First-principles data

formula	space group	system	method	remark	result
Y_i in amorphous Ta₅₀Si₂₀N₃₀	-	largest interstitial voids as initial sites, relaxed, arithmetic mean over sites	r²SCAN	a learned potential made the glass	QTAIM charge of Y at the equilibrium position 1.66 e; QTAIM atomic volume of Y at the equilibrium position 13.3 Å^3; on-site magnetic moment of yttrium in its relaxed configuration 0 Bohr magnetons; separation of the yttrium atom from its closest neighbor in the relaxed state 2.30 Å
RhAl	Pm-3m	Y on Al's site	r²SCAN	-	Bader charge on Y 1.55 e; μ(Y) 0 Bohr magnetons; relaxation volume 13.1 Å^3; closest Y-Rh contact 2.69 Å; closest Y-Al contact 3.03 Å